Computed values

Within r2SCAN, scandium chromium molybdenum nitride (Sc2CrMoN5) (space group P63/mmc, #194) is found to have a largest atom-resolved magnetic moment of 1.13 μB, a saturation magnetization of 0.08 T, an abs(P(EF)) of 75 % and a ferromagnetic stabilization energy relative to the lowest competing magnetic order of 4 meV per magnetic atom.
Measurements on FeVO3 (phase not stated) find a saturation moment per atom of 0.03 μB (4.2 K, at 11 kG, weak net moment, vibrating coil magnetometer). iron vanadium oxide (FeVO3) (space group R-3, #148) was studied in HSE06, where its largest atom-resolved magnetic moment equals 3.92 μB, its saturation magnetization equals 0.70 T and its ferromagnetic stabilization energy relative to the lowest competing magnetic order equals -152 meV per magnetic atom.